Simulation summary

* α-cristobalite SiO2(101) with 4.9 single silanols per nm², reaction O-H* + Si2Cl6 → O-SiCl3* + SiHCl3 (first ligand exchange; SiCl3 = trichlorosilyl), 1.63 nm² cell: HSE06-D3(BJ)//r2SCAN+rVV10 with a ωB97M-V cluster correction (remark: not checked against measurements) E(pre-reaction complex) − E(surface) − E(gas-phase reactant) -0.68 eV, energy of the separated products relative to the separated reactants -1.56 eV, reaction energy from isolated reactants to adsorbed products (before desorption) -1.95 eV, desorption energy of the gas-phase product 0.39 eV